Calculated properties

In-Ga-Zn oxide (amorphous, 1:3:6 metal atomic ratio), O atom (bonded to 3 Zn at 1.86 to 1.92 Å) (the lower in coupling of 2 such), defect-free, melt-quenched sample 1 / r2SCAN (remark: such values missed their lab check; a learned potential made the glass) / quadrupole coupling C_Q of ¹⁷O: 3.58 MHz / field-gradient asymmetry η: 0.23